Calculated properties

- Ti2Pt2In (P4/mbm), (100) surface, 11.0 Å film: HSEsol E$_{vac}$ − E$_F$ 4.01 eV
- Hf$_5$IrGa$_2$ (Fmmm, #69), neutral interstitial Xe, simulation box of 32 atoms: MS-B86bl electronic DOS in a window of about ±0.4 eV centered on the Fermi energy 0.857 states/eV per atom